Calculated properties

crystal; symmetry; theory; remark; high-frequency edge of the phonon DOS [cm-1]
CuCo(PO4)2; P2_1/m, No. 11; r2SCAN+U; may be too low, without LO-TO splitting; 1185